Calculated properties

formula; system; theory; remark; high-pressure-limit log₁₀(reaction efficiency per collision) at 100 °C; high-pressure-limit log₁₀(reaction efficiency per collision) at 200 °C; high-pressure-limit log₁₀(reaction efficiency per collision) at 300 °C; high-pressure-limit log₁₀(reaction efficiency per collision) at 400 °C
gas-phase ligand exchange Mo((CH3)3CN)2Cl2 + SiH3N(CH3)2 → Mo((CH3)3CN)2(N(CH3)2)Cl + SiH3Cl; -; transition-state theory with Eckart tunneling on ωB97M-V//ωB97X-D3(BJ); not checked against measurements; -8.7; -8.4; -8.1; -7.9
the gas-phase protolysis Pt(MeCp)(CH3)3 + PH3 → Pt(MeCp)(CH3)2(PH2) + CH4; -; transition-state theory with Eckart tunneling on ωB97M-V//ωB97X-D3(BJ); this method missed its lab check on rates; -28.6; -23.6; -20.2; -17.8
gas-phase reaction SiBr2(NH2)2 + NH3 → SiBr(NH2)3 + HBr; -; transition-state theory with Eckart tunneling on ωB97M-V//ωB97X-D3(BJ); "this method missed its lab check on rates; a lower saddle may exist"; -5.0; -5.0; -5.0; -5.0
the gas-phase abstraction Cu(iPr-amd) + NH2 → Cu(CH3CH(CH2)NC(CH3)NCH(CH3)CH3) + NH3; iPr-amd: N,N'-diisopropylacetamidinate; transition-state theory with Eckart tunneling on ωB97M-V//ωB97X-D3(BJ); "not checked against measurements; overstated, as the saddle lies below the reactants; the pair may be trapped as a complex"; 0.0; -0.3; -0.8; -1.3